First-principles data

[LAK] GaAlB2N4 (Pm), -3% biaxial strain in the (010) plane: volume = 8.0 Å³/atom
[r²SCAN-L] monoclinic Ba1 Pb1 Se3 (C2/m): volume = 34.8 Å³/atom
[DFT (PBEsol)] monoclinic Ac1 B1 Li2 S1 Se3 (Cm): volume = 20.4 Å³/atom
[DFT (r2SCAN)] monoclinic Co2 Ni1 P6 Si3 (C2), under 8 GPa: volume = 15.5 Å³/atom
[DFT (PBEsol)] GdSc3In2N6 (P3m1): volume = 12.2 Å³/atom
[MACE-MPA-0 (machine-learned potential)] tetragonal Br1 Cl1 I2 La4 O4 (I4mm): volume = 25.6 Å³/atom
[r²SCAN+D3(BJ)] monoclinic Mo1 Nb1 S6 V1 (Cm), (001)-plane biaxial strain: -1%: volume = 17.7 Å³/atom
[DFT (PBEsol)] monoclinic Ca1 Sn5 Te6 (C2/m): volume = 31.4 Å³/atom